| Formula | Space group | System | Method | Remark | γ_surf [J m⁻²] |
|---|---|---|---|---|---|
| MnCu2Al Heusler alloy | Fm-3m | (110) surface, 8.3 Å film | optB86b-vdW | doubtful: it includes the strain energy of another functional's geometry | 1.83 |
| (100)-oriented Hf₂TaNbGe₂ surface | Immm | 3.8 Å thick film | DFT-HSE06 | doubtful: it includes the strain energy of another functional's geometry | 2.47 |
| (010)-oriented Sc₂FeSi₂ surface | C2/m | 5.9 Å thick film | DFT-PBEsol | - | 2.25 |
| (100)-oriented La₆ZnIn surface | I4/mmm | 13.2 Å thick film | DFT-HSE06 | doubtful: it includes the strain energy of another functional's geometry | 0.68 |
| (001)-oriented Mg₂Sc₂Co surface | I4/mmm | 10.0 Å thick film | DFT-HSE06 | doubtful: it includes the strain energy of another functional's geometry | 0.79 |
| FrLuS2 | P63/mmc | (11-20) surface, 4.0 Å film | PET-MAD-S 1.6 (machine-learned potential) | - | 0.29 |
| (110)-oriented MgScRhZn surface | F-43m | 6.8 Å thick film | DFT (LDA) | doubtful: it includes the strain energy of another functional's geometry | 1.64 |
| (110)-oriented Y₄ScAu₅ surface | P4/mmm | 9.9 Å thick film | DFT-PBEsol | - | 1.12 |
| (110)-oriented BaNiSn surface | P2₁3 | 9.7 Å thick film | DFT-r2SCAN | - | 0.75 |
| (101)-oriented FeAu₄ surface | I4/mmm | 8.4 Å thick film | DFT-r2SCAN | - | 1.17 |
| (10-10)-oriented W₆Ag surface | R-3 | 6.9 Å thick film | DFT-HSE06 | doubtful: it includes the strain energy of another functional's geometry | 2.87 |
| BaCu2P2 | P4/nmm | (100) surface, 8.5 Å film | DFT-PBEsol | - | 0.85 |
| Mn2Rh3Sb | P-3m1 | (10-10) surface, 7.5 Å film | SevenNet-0 (machine-learned potential) | - | 1.65 |
| (100)-oriented Pd₅Te surface | Cmmm | 8.1 Å thick film | MACE-MPA-0 (machine-learned potential) | - | 1.12 |
| Ca4Ag2InGa | R-3m | (11-20) surface, 7.8 Å film | DFT-r2SCAN | - | 0.73 |
| (110)-oriented iron(II) fluoride surface | C2/m | 6.5 Å thick film | DFT-r2SCAN | not the ground state; doubtful: it includes the strain energy of another functional's geometry | 0.47 |
| (10-10)-oriented Ti₄Ru surface | R-3m | 5.1 Å thick film | HSE03 | doubtful: it includes the strain energy of another functional's geometry | 2.51 |
| (10-10)-oriented Sc₃RuAl₃Sn₂ surface | P-62m | 18.0 Å thick film | DFT-r2SCAN | - | 1.19 |
| Ba3Pd3Cu | C2/m | (001) surface, 14.9 Å film | rMS-RPBEl | doubtful: it includes the strain energy of another functional's geometry | 0.48 |
| (110)-oriented NbW₃ surface | Fm-3m | 9.0 Å thick film | WC | doubtful: it includes the strain energy of another functional's geometry | 3.43 |
| (110)-oriented ZrTaIr₂ surface | P4/mmm | 10.5 Å thick film | HSE12s | doubtful: it includes the strain energy of another functional's geometry | 2.59 |
| (001)-oriented Y₆CoCu₅ surface | Immm | 21.6 Å thick film | DFT-r2SCAN | - | 1.13 |
| (001)-oriented LaSc₂Ga₄ surface | Immm | 8.8 Å thick film | SG4 | doubtful: it includes the strain energy of another functional's geometry | 1.03 |
| (11-20)-oriented Sc₃Zr surface | P-6m2 | 4.9 Å thick film | PET-OMAD-S (machine-learned potential) | - | 1.34 |
| (11-20)-oriented CuO₂Br surface | R-3m | 9.4 Å thick film | DFT-r2SCAN | doubtful: it includes the strain energy of another functional's geometry | 0.58 |
| (100)-oriented U₂Co₂Sn surface | P4/mbm | 7.2 Å thick film | PET-OMat-S (machine-learned potential) | - | 1.43 |
| (110)-oriented BaScZn₂ surface | P4/mmm | 10.0 Å thick film | DFT-r2SCAN | - | 0.66 |
| (100)-oriented MgSnP surface | P4/nmm | 8.8 Å thick film | DFT (LDA) | doubtful: it includes the strain energy of another functional's geometry | 0.58 |
| (10-11)-oriented Co₂Pd₃ surface | R-3m | 9.2 Å thick film | MEAM (force field) | - | 1.89 |
| (010)-oriented Pd₂NiTe₂ surface | Ibam | 22.5 Å thick film | DFT-r2SCAN | - | 0.18 |
| (10-10)-oriented CaMgCu surface | P-62m | 13.0 Å thick film | DFT-r2SCAN | - | 0.85 |
| Y2Ni2Te | P-6m2 | (11-20) surface, 6.0 Å film | SevenNet-0 (machine-learned potential) | - | 0.97 |